First-principles data

In₃P₂Sb (No. 6) by PET-OMat-S (machine-learned potential) → bulk modulus 47 GPa
Ru₆MoNb (No. 123), neutral carbon interstitial defect, +2% biaxial (001) strain, 32-atom supercell, elemental reference states by LAK (remark: doubtful: it includes the strain energy of another functional's geometry) → defect formation energy -0.78 eV
PdNiSi (No. 38) by DFT-PBE → volume 13.1 Å³/atom
Fe₂Si (No. 139), (001) surface, 17.6 Å thick film by DFT-PBEsol → mean distance to the nearest neighbour 2.363 Å, distance between the film's outermost nuclei 16.12 Å, shortest distance between two atoms 2.349 Å
In4Ga2As5Sb (P3m1), Si substituting for As (site 1 of 5), 6.67% Si by DFT-PBE → lattice constant a 4.324 Å, lattice constant c 21.15 Å, mean distance from the doped site to its 4 nearest neighbours 2.541 Å, change in volume per atom -0.243 %
PtPd₃S₄ (No. 69) by DFT (LDA) (remark: doubtful: it includes the strain energy of another functional's geometry) → energy of formation -0.49 eV/atom
PtRh (No. 166), (112̄0) surface, 6.9 Å thick film by DFT-PBE → surface energy 2.08 J/m2
WMo (Cmme), neutral W vacancy, under -1.6% of biaxial strain in the (001) plane ({110} on the underlying cubic axes), 36-atom cell by DFT-PBEsol → density of states within about 0.4 eV of the Fermi level 0.554 states/eV per atom
HfSnSe2Te2 (P2/m), sheet, 2 layers by rVV10 (remark: doubtful: the k-mesh, or the interpolation on it, may be too coarse) → density of states within about 0.2 eV of the Fermi level 0.352 states/eV per atom
wurtzite MgO, (112̄0) surface, 9.9 Å thick film by MACE-MPA-0+D3(BJ) (machine-learned potential) → surface energy 1.71 J/m2; vs expt.: MgO (Fm-3m): mean surface energy = 1 J/m² (298 K, in vacuum or inert gas)
Pd₂Pt₃ (No. 166), (101̄1) surface, 4.8 Å thick film by DFT-PBEsol (remark: doubtful: the average over energy may be far from the value at the Fermi level itself, and can even change the other way) → density of states within about 0.2 eV of the Fermi level 1.808 states/eV per atom
GeSb2Se2Te2 (R3m), sheet, 2 layers by rVV10 → cleavage energy 0.57 J/m2
AlInN₂ (No. 31), (010) surface, 5.9 Å thick film by DFT (LDA) (remark: doubtful: it includes the strain energy of another functional's geometry) → surface energy 3.68 J/m2
LaSH (No. 129), (100) surface, 8.1 Å thick film by DFT-PBE → surface energy 0.87 J/m2
epsilon-SnAg₃ by DFT (r2SCAN) → density of states within about 0.2 eV of the Fermi level 0.245 states/eV per atom
LiSr3SbO6 (R-3c), Mn substituting for Li, 1 in 4 by DFT-PBE (remark: doubtful: the moment doesn't fit the electron count, so bands are partly filled on this k-mesh) → calculated widest gap near the Fermi level 1.152 eV, calculated gap between filled and empty levels 0.000 eV